crystal & case & functional & remark & result \\
\hline
amorphous SiO2 with 4.1 OH per nm² & reaction O-H* + O-La(C5H5)2* → (O)2La(C5H5)* + CpH (later ligand exchange; following O-H* + LaCp3 → O-La(C5H5)2* + CpH; the grafted La is bonded to one O and two OH of the surface), 1.45 nm² cell & HSE06-D3(BJ)//r2SCAN+rVV10 & one patch of a glass that a learned potential made & energy of the slab's lowest unoccupied state relative to the vacuum level after reaction and removal of any gas-phase product -1.99 eV \\
bare, unpassivated (001) surface of the monoclinic polymorph of HfO$_2$ & N atom (bonded to N) of intact adsorbed N2, surface coverage 0.95 nm⁻² & HSE06 ΔSCF on r2SCAN+rVV10 geometries & its lab check passed, but had no case like this; the surface is metastable, as it has a lower form; less sure, as electrons probably drifted into a level that the hole pulls down & N 1s BE (vs. E$_{vac}$ of the adsorbate-free surface, one-point calibration to experiment) 408.42 eV \\